Within r²SCAN ΔSCF on r²SCAN+rVV10 geometries, an N atom (in C6H18HfN3; bonded to 2 C and Hf) of reacted HfCp(NMe2)3 (split into C6H18HfN3 (on Si and Ti) and C5H5 (on Ti)) on clean C54-TiSi₂(001) slab (surface coverage 0.64 nm⁻²) (remark: its lab check passed, but had no case like this; the thin slab distorts; the surface is metastable, as it has a lower form; other products may be lower; the hole is probably overscreened in this small cell; a charge-transfer final state, so the main line may lie higher) is found to have an EB(N 1s) (EF = 0, calibrated to one experimental line) of 398.15 eV.
Interstitial Ti in luzonite Ga3AlAs4 (P-43m) (an ordered alloy) was studied in r²SCAN with HSE06 band edges (remark: a lower state may be missing; less sure for a partly filled d or f shell), where its trap level Et − Ev (2+/1+) equals 0.50 eV and its trap depth Ec − Et (2+/1+) equals 1.18 eV.
Within DFT-r2SCAN, a Ga atom (bonded to 5 O; 3.92 Å from the defect) at an O vacancy holding one H (charge +1; as H on metal; the missing O was bonded to 2 Ga and 1 Zn; nearest metals Ga at 1.6 Å, Zn at 1.9 Å, Ga at 2.1 Å, Zn at 3.4 Å and Zn at 3.7 Å) in gallium zinc oxide (amorphous, 2 Ga per 1 Zn) (remark: such values missed their lab check; a learned potential made the glass) is found to have a quadrupole interaction constant C_Q of the ⁷¹Ga nucleus of -21.7 MHz and a ηQ of 0.68.
An ordered monolayer of the carboxylic acid C12H24O3 (R-COOH → RCOO* + ½ H2, R = 11-hydroxyundecyl) on bare Ta(110) (4.35 molecules per nm², 1 per cell) was studied in rev-vdW-DF2 (remark: this kind of calculation missed its lab check; a carboxylate has bent over, and binds through its carbon too), where its z_max(molecules) − z_max(uncoated surface), excluding H atoms equals 13.7 Å.
the ligand redistribution Sc(C₂H₅)Cl₂(g) + Zn(C₂H₅)₂(g) → Sc(C₂H₅)₂Cl(g) + Zn(C₂H₅)Cl(g) was studied in ωB97X-D3(BJ), where its distance between the newly bonded Sc and C atoms in the first product equals 2.14 Å, its Mayer bond index for the Sc-C bond formed in the first product equals 0.97, its first product's Hirshfeld charge on scandium equals 0.55 e, its length of the newly formed Zn–Cl bond in the second product equals 2.11 Å, its second-product Mayer bond order for the newly created Zn–Cl bond equals 1.02 and its Hirshfeld charge of the zinc atom in the second product equals 0.50 e.
Within r²SCAN+rVV10, the etch step (*As)2(*AsH)GaF → the surface without it + GaF(g) (GaF leaving; once the site has reacted with 1 HF) on bare GaAs(110) (1.35 nm² cell) is found to have a ZPE correction to ΔE to the separated products of -0.07 eV.
Mg_Hf–Nb_Hf in monoclinic hafnium oxide (charge 0, spin 1/2, about C1 symmetry, nucleus: O with 3 Hf at 2.05 to 2.19 Å, 2.63 Å from the atom with the most spin) was studied in DFT-HSE06 (remark: this charge is never the stable one), where its isotropic ¹⁷O hyperfine constant A_iso equals -15.1 MHz, its anisotropic ¹⁷O hyperfine coupling constant b (A∥ = a + 2b) equals -11.0 MHz, its integrated spin magnetization in the atom's Voronoi volume equals 0.062 electrons, its local s-channel spin population (PAW-sphere projection) equals 0.002 electrons and its net p-electron spin within the atom's projector augmented-wave sphere equals 0.057 electrons.
the pre-reaction complex of the gas-phase ligand exchange RuF₅ + Al(CH₃)₂Cl → RuClF₄ + Al(CH₃)₂F (quartet spin state) was studied in ωB97X-D3(BJ), where its distance between the Al and F atoms that become bonded in the reaction equals 1.73 Å and its Mayer bond order of the Al–F bond formed in the reaction equals 0.72.
Within r²SCAN + T-matrix, W on Si's site in 3C-SiC (F-43m) (charge +1, 1 unpaired electron) (remark: not checked against measurements; the defect's scattering is probably a little low; a charged defect's resonance can depend on the cell's size; leaves out scattering by the defect's spin or reorientation; the force constants are rough) is found to have a lowest-lying phonon scattering resonance frequency, phase-shift derived, sharp or broad of 3.4 THz.
The band of the antisymmetric deformation of CH3 bonded to Si (2 modes per cell) at the reacting site after the step SiH3CH3(g) → SiH2CH3* + H* (at the two atoms of one dimer (bare Si and bare Si)) on clean Si₀.₅Ge₀.₅(001)(2×1) (A_cell = 2.5 nm²) was studied in r²SCAN+rVV10 (remark: the product may have lower forms), where its ω_harm (lowest mode of the band) equals 1438 cm^-1 and its harmonic vibrational frequency of the band's highest mode equals 1444 cm^-1.
the reaction CH3N(C)CH2CN(CH)CH3* → CH3N(C)CH2CNCH3* + CH* on Co(0001) was studied in harmonic transition-state theory on RPBE//rev-vdW-DF2, where its 200 °C forward rate constant, log10(k/s⁻¹) equals 7.7, its 300 °C forward rate constant, log10(k/s⁻¹) equals 8.7, its 400 °C forward rate constant, log10(k/s⁻¹) equals 9.4 and its lg(k_rev/s⁻¹) at 300 °C, site-normalised, unit coverages equals -1.2.
Within r²SCAN+rVV10, one O atom on free-standing monolayer 1H-MoS2 with two S vacancies, one in each face and as close as they can be (where it lands) is found to have a distance from the midplane of the sheet of 1.15 Å, a Bader charge q on the O atom of -1.05 e, a μ_O (PAW sphere) of 0.00 Bohr magnetons, a distance from the guest O to the nearest Mo atom in the sheet of 2.05 Å, a maximum displacement of the membrane atoms of 0.05 Å and a total magnetic moment μ_tot (spin contribution) of 0.00 Bohr magnetons.